Simulation summary

Compound; Space group; Functional; Remark; Net moment [μB/atom]; experimental value
tetragonal V₂NiP; #121; GGA-PBE; -; 0.00; -
tetragonal Y₂Au₂Sn; #127; r²SCAN; -; 0.00; -
tetragonal U₃Fe₂C₅; #139; r²SCAN; -; 0.12; -
orthorhombic CaMgAlF₇; #74; r²SCAN; -; 0.00; -
hexagonal NaCuMnTe₂; #194; r²SCAN; -; 0.00; -
CsIrS2; R-3m; r2SCAN+rVV10; -; 0.00; -
monoclinic Mn₂FeO₄; #15; r²SCAN; -; 0.57; Mn2FeO4 (spinel): saturation moment per atom 0.221 μB
hexagonal BaUN₂; #194; GGA-PBE; -; 0.42; -
orthorhombic Mg₂SbN₃; #39; r²SCAN; -; 0.00; -
orthorhombic Ca₃La₃Sb₄; #26; r²SCAN; the magnetic order is undecided; 0.07; -
cubic Li₃PSe₄; #215; HSEsol; -; 0.00; -
monoclinic LiMg₃GaO₅; #12; HSE; -; 0.00; -